HSE06+D3(BJ) run on Y2CI2 (space group R-3m), neutral vacant C site, 35-atom cell (remark: doubtful) finished: net spin moment of the cell = 0.500 μB, largest spin moment on one atom = 0.020 μB
r²SCAN+D3(BJ) run on HgCd2MgTe4 (space group P3m1), neutral vacant Te site (next to 1 Hg and 3 Mg), 32-atom cell, from the pure elements (remark: doubtful: it includes the strain energy of another functional's geometry) finished: formation energy = 2.48 eV
r²SCAN run on Han purple (CuBaSi2O6) (space group I4/mmm), neutral vacant Si site, 40-atom cell finished: mean outward shift of the defect site's first shell of neighbours = 0.584 Å, largest shift of a host atom = 1.050 Å
HSE06 run on Cu2ZnSnS4 (space group I-4), Hf substituting for Cu (site 1 of 2), 1 in 8 finished: theoretical widest gap near the Fermi level = 0.713 eV, theoretical gap between filled and empty levels = 0.000 eV
HSEsol run on (10-10) InIrHf surface (space group P-62m), 22.1 Å film finished: theoretical band gap = 0.00 eV
PBEsol run on (100) SnNi2Tb2 surface (space group P4/mbm), 3.6 Å film finished: surface energy = 1.43 J/m²
rMS-RPBEl run on ZnSn7O8 (space group Amm2), neutral vacant Sn site (site 5 of 5), 32-atom cell finished: theoretical widest gap near the Fermi level = 0.894 eV, theoretical gap between filled and empty levels = 0.032 eV
HISS run on (001) K2NiF4-type Ca2SiO4 surface, 11.6 Å film finished: electron affinity = 0.63 eV
PET-OMat-S (machine-learned potential) run on BaAgCuSb2 (space group P4/nmm) finished: volume = 25.6 Å³ per atom
HISS run on BeZnS2 (space group Pna21), (100) surface, 9.3 Å film (remark: doubtful: it includes the strain energy of another functional's geometry) finished: surface energy = 0.53 J/m²
HSE06 run on InAl3P4 (space group Pc), neutral In vacancy, 32-atom cell (remark: doubtful: the cell, or its vacuum, may be too small for this result) finished: mean outward shift of the defect site's first shell of neighbours = 0.270 Å, largest shift of a host atom = 0.812 Å
HSE06 run on Li2SiSe2S (space group Cmc21) finished: theoretical band gap = 3.36 eV
HSE06 run on Sn2ZnNi4Y (space group R-3m) (remark: doubtful: it includes the strain energy of another functional's geometry) finished: formation energy = -0.38 eV per atom
r²SCAN run on (100) GaInAg2Te4 surface (space group I-42m), 6.3 Å film finished: ionization energy = 4.99 eV
optPBE-vdW run on BaAu4Bi (space group F-43m), Ag substituting for Au, 1 in 16 (remark: doubtful: it includes the strain energy of another functional's geometry) finished: substitution energy = 0.11 eV
HSE06+D3(BJ) run on rhombohedral As2Te3 finished: theoretical widest gap near the Fermi level = 0.472 eV, theoretical gap between filled and empty levels = 0.472 eV; vs measured: As2Te3 (monoclinic, C2/m): band gap 1.0 eV (0 K)
r²SCAN+rVV10 run on CoIrScB2 (space group I-4m2), neutral vacant Sc site, 25-atom cell finished: density of states within about 0.4 eV of the Fermi level = 0.461 states/eV per atom
HSE06 run on SnGe9Si6 (space group R3m), neutral Si vacancy (site 1 of 6), 48-atom cell finished: theoretical gap between filled and empty levels = 0.000 eV
HSE06 run on InAlO3 (space group Pnma), (100) surface, 5.2 Å film finished: theoretical smallest direct gap = 3.102 eV
PBEsol run on GaRh4Sc3 (space group R-3m), neutral Ga on the Sc site (14-fold site), 32-atom cell, from the pure elements finished: formation energy = 0.53 eV
HSE12s run on NiIr2O6 (space group P42/mnm) finished: magnetic moment = 0.22 μB per atom
GW (G₀W₀@r²SCAN) run on Cu2ZnO4 (space group I41/amd) (remark: not the ground state; doubtful) finished: theoretical widest gap near the Fermi level = 1.356 eV, theoretical gap between filled and empty levels = 1.356 eV
HSE06 run on Al3LaO6 (space group C2/c) finished: theoretical smallest direct gap = 5.793 eV
TM run on Al12W (space group Im-3), Cd substitutional on Al, 1 in 24 (remark: doubtful: it includes the strain energy of another functional's geometry) finished: substitution energy = 0.84 eV